{"compound": "calcium hexafluorotitanate(100)", "space_group": "C2/m, #12", "system": "12.3 Å thick film", "method": "HSEsol", "calculated minimum vertical band gap [eV]": 6.778}
{"compound": "Co3 La7 Y1", "space_group": "P3, #143", "method": "mBEEF", "electronic density of states near the Fermi level (within about 0.4 eV) [states/eV per atom]": 1.103}
{"compound": "Ir2ZnGa", "space_group": "P4/mmm", "system": "neutral O interstitial, 32-atom cell", "method": "DFT-r2SCAN", "largest host-atom relaxation distance [angstrom]": 0.312}
{"compound": "Co1 Mo1 V2", "space_group": "Fm-3m, #225", "system": "Ti at the vanadium position, 1 in every 16 substituted", "method": "DFT-PBEsol", "remark": "doubtful", "total spin magnetic moment of the cell [μ_B]": 5.782}